{"formula": "surface reaction HCOOH_ads → COOH_ads + H_ads on Mo(110) with 3.6 × 10¹⁴ cm⁻² of preadsorbed PF₃", "case": "lateral cell area: 1.12 nm²", "xc": "rev-vdW-DF2", "remark": "this method missed its lab check on clean surfaces' barriers; any barrier to entering the layer is left out", "energy of the transition state relative to the gas-phase reactant [eV]": -1.41}
{"formula": "HCOOH* → COOH* + H*, Ru(0001), 3.1 Me-amd nm⁻² precoverage", "case": "1.59 nm² cell, Me-amd: N,N'-dimethylacetamidinate", "xc": "RPBE//rev-vdW-DF2", "remark": "any barrier to entering the layer is left out", "energy of the transition state relative to the gas-phase reactant [eV]": 1.37}